Calculated properties

CoPdNi₂ (No. 139) was studied in GGA-PBE, where its a-axis length equals 3.649 angstrom, its unit cell dimension c equals 7.279 angstrom, its calculated density equals 9.691 g/cm^3 and its average distance from each atom to its closest neighbor equals 2.577 angstrom. Within GGA-PBE, NaY₂ScS₄ (No. 12) is found to have an a-axis length of 12.76 angstrom, a cell parameter along the b axis of 3.872 angstrom, a unit cell dimension c of 6.763 angstrom, a calculated density of 3.780 g/cm^3, an average distance from each atom to its closest neighbor of 2.698 angstrom and a β (conventional cell) of 100.6 °.